| crystal | symmetry | case | method | computed band gap [eV] |
|---|---|---|---|---|
| triclinic Cl2Ge2O2Zn | P-1 | - | DFT (LDA) | 2.3 |
| hexagonal AsRhZr | P-62m | (10-10) slab, 17.2 Å film | HSEsol | 0.0 |
| orthorhombic BrPoSc | Pmmn | 2D form, 2 layers | HSE06+D3 | 0.9 |
| rhombohedral ordered MgSe0.5Te0.5 | R-3m | (10-10) slab, 10.4 Å film | sX-LDA | 0.6 |
| rhombohedral Mo2TaW2 | R-3m | (10-11) slab, 11.2 Å film | hybrid DFT (HSE06) | 0.0 |
| tetragonal GaRuV | I4mm | (110) slab, 10.6 Å film | hybrid DFT (HSE06) | 0.0 |
| hexagonal Mo2N4NbTi | P-6m2 | (11-20) slab, 7.1 Å film | DFT-PBEsol | 0.0 |
| orthorhombic AlLaZn | Imm2 | (100) slab, 4.6 Å film | hybrid DFT (HSE06) | 0.0 |
| tetragonal BaGe2IrRu | I-4m2 | (100) slab, 17.1 Å film | BLYP | 0.0 |
| monoclinic AsAuTe | Cm | (010) slab, 4.0 Å film | hybrid DFT (HSE06) | 0.0 |
| triclinic AsN4O4Sb3 | P1 | - | DFT (LDA) | 1.4 |
| tetragonal Pd5Rh | P4/mmm | (101) slab, 5.3 Å film | hybrid DFT (HSE06) | 0.0 |
| V3P | I-4 | (100) surface, 11.6 Å film | hybrid DFT (HSE06) | 0.0 |
| trigonal Br6LiRb2Rh | P-3m1 | (10-10) slab, 6.3 Å film | hybrid DFT (HSE06) | 3.1 |
| monoclinic N3WY | C2/m | (010) slab, 3.6 Å film | DFT (r2SCAN) | 1.1 |
| tetragonal Mg4MnSTe4 | I-4 | (100) slab, 9.8 Å film | HISS | 2.2 |